Computed values

Fe2Rh (space group Fd-3m, No. 227) by rSCAN => formation energy 0.02 eV per atom
HfFe5 (space group Cmmm, No. 65) by revTPSS (remark: doubtful: it includes the strain energy of another functional's geometry) => formation energy -0.02 eV per atom
Zr3As4 (space group I-43d, No. 220) by rev-vdW-DF2 (remark: doubtful: it includes the strain energy of another functional's geometry) => formation energy -0.97 eV per atom
LaNi2Ge (space group R-3m, No. 166) by vdW-DF2 => formation energy -0.52 eV per atom
RbNaAuAs (space group Ama2) by LDA => formation energy -0.43 eV per atom
Cs2HgTe (space group Fm-3m, No. 225) by PBEsol => formation energy -0.75 eV per atom
Cd3Pt4Zn (space group I4/mmm, No. 139) by LDA (remark: doubtful: it includes the strain energy of another functional's geometry) => formation energy -0.35 eV per atom
Pb2MgSnSe4 (space group P2/m, No. 10) by HSE06 => formation energy -0.71 eV per atom